{"compound": "gaseous NF2Cl⁺", "system": "doublet, cation of: chlorodifluoroamine", "method": "ωB97X-D3(BJ)", "Hirshfeld charge on the N atom [e]": 0.28, "Hirshfeld charge on each F atom [e]": 0.14, "Hirshfeld charge on the Cl atom [e]": 0.43, "Hirshfeld spin population on the N atom": 0.52, "Hirshfeld spin population on each F atom": 0.12, "Hirshfeld spin population on the Cl atom": 0.23}
{"compound": "gaseous F3NO", "system": "name: trifluoramine oxide", "method": "ωB97X-D3(BJ)", "Hirshfeld charge on the N atom [e]": 0.31, "Hirshfeld charge on the O atom [e]": -0.14, "Hirshfeld charge on each F atom [e]": -0.06}